Simulation summary

Task: estimate the MACE-MPA-0 (machine-learned potential) result for hexagonal Co3Si2(11-20) (space group P-6m2) (3.8 Å film).
Answer: surface energy 1.68 J/m2

Task: estimate the PBE result for the (110) surface of Na2Te (space group Fm-3m) (10.2 Å film) (remark: doubtful: it includes the strain energy of another functional's geometry).
Answer: surface energy 0.27 J/m2

Q: What does PET-OMat-S (machine-learned potential) give for hexagonal carborundum(11-20) (space group P6_3/mmc) (4.3 Å film)?
A: The surface energy is 2.79 J/m2.
In the lab, SiC (hexagonal, P63mc) shows a mean surface energy of 3 J/m².

Q: What does PBE+D3(BJ) give for orthorhombic ordered Ge0.5Si0.5O2(100) (space group Pmn2_1) (8.4 Å film) (remark: doubtful: it includes the strain energy of another functional's geometry)?
A: The surface energy is 2.32 J/m2.

Q: What does PBE give for the (001) surface of TiGeSi (space group C2/c) (10.9 Å film)?
A: The surface energy is 1.67 J/m2.

Task: estimate the MACE-MPA-0 (machine-learned potential) result for tetragonal ThCo2Si2(100) (space group I4/mmm) (4.0 Å film).
Answer: surface energy 1.72 J/m2

Task: estimate the PBE result for monoclinic VMoGe4(100) (space group P2_1/m) (18.9 Å film) (remark: doubtful: it includes the strain energy of another functional's geometry).
Answer: surface energy 1.66 J/m2

Task: estimate the MACE-MPA-0+D3(BJ) (machine-learned potential) result for monoclinic Sc2TiSiO7(010) (space group Cm) (8.7 Å film).
Answer: surface energy 1.56 J/m2

Q: What does LDA give for tetragonal RuPd2NiGe2(100) (space group P4/nmm) (7.3 Å film) (remark: doubtful: it includes the strain energy of another functional's geometry)?
A: The surface energy is 1.72 J/m2.

Task: estimate the PBE result for D022 niobium trialuminide(100) (space group I4/mmm) (5.7 Å film) (remark: doubtful: it includes the strain energy of another functional's geometry).
Answer: surface energy 2.09 J/m2

Q: What does MACE-MPA-0 (machine-learned potential) give for the (100) surface of Y2AlSi2 (space group Immm) (6.1 Å film)?
A: The surface energy is 1.35 J/m2.

Task: estimate the PBE result for hexagonal MgCd2Se3(10-10) (space group P6_3mc) (11.3 Å film).
Answer: surface energy 0.29 J/m2

Q: What does MACE-MPA-0 (machine-learned potential) give for monoclinic magnesium metasilicate(100) (space group C2/m) (5.2 Å film)?
A: The surface energy is 0.82 J/m2.

Task: estimate the PBEsol result for orthorhombic NiIn4(110) (space group Ccce) (8.2 Å film).
Answer: surface energy 0.73 J/m2

Task: estimate the PET-OMAD-S (machine-learned potential) result for tetragonal YAgTe2(100) (space group P-42_1m) (13.8 Å film).
Answer: surface energy 0.48 J/m2

Task: estimate the PBE result for orthorhombic hafnium(IV) silicate(010) (space group Cmmm) (12.9 Å film) (remark: doubtful: it includes the strain energy of another functional's geometry).
Answer: surface energy 1.06 J/m2

Task: estimate the PBEsol result for zincblende indium monobismuthide(110) (7.1 Å film).
Answer: surface energy 0.34 J/m2

Task: estimate the PBE result for beta-iron monoboride(001) (space group Pnma) (4.0 Å film).
Answer: surface energy 2.63 J/m2

Q: What does PBE give for tetragonal Mn2IrAu(110) (space group P4/mmm) (5.9 Å film) (remark: not the ground state; doubtful: it includes the strain energy of another functional's geometry)?
A: The surface energy is 1.91 J/m2.

Q: What does PET-OMat-S (machine-learned potential) give for tetragonal InGa2PAs2(100) (space group I-4m2) (4.0 Å film)?
A: The surface energy is 0.43 J/m2.

Q: What does rigid-ion Morse (force field) give for tetragonal lithium scandium oxide(001) (space group P4_12_12) (9.9 Å film)?
A: The surface energy is 1.32 J/m2.

Q: What does LDA give for orthorhombic Fe2CoNi(001) (space group Cmcm) (8.2 Å film) (remark: doubtful: it includes the strain energy of another functional's geometry)?
A: The surface energy is 2.58 J/m2.

Q: What does PBEsol give for hexagonal CsLuS2(11-20) (space group P6_3/mmc) (3.9 Å film)?
A: The surface energy is 0.40 J/m2.

Task: estimate the PBEsol result for monoclinic CoNiAl2(100) (space group P2_1) (13.7 Å film).
Answer: surface energy 2.04 J/m2